With TASK, we obtain for interstitial C near the nitrided SiO2/4H-SiC(11-20) interface (0.9 Å deep in the 4H-SiC at interface 2, +2 charge state bonded to 1 C + 2 Si, -2 charge state bonded to 4 Si) (remark: one site in one model; the defect moves or rebonds away from this site; not converged with the cell's size; the same calculation in HSE06 missed its lab check) an effective correlation energy U (charge 0) of 1.30 eV and an effective correlation energy U (charge -1) of -0.61 eV.
With HSE06, we obtain for H interstitial in the interfacial region of HfO2 on Ga-terminated (001) GaAs (5.4 Å into the GaAs from interface 2, the lower cation-terminated (001) face of GaAs against HfO2, bonded to 1 As + 1 Ga at charge +1, bonded to 1 Ga at charge -1) (remark: one site in one model; its depth differs with its charge; this method missed its lab check) an effective correlation energy U (charge 0) of -0.73 eV.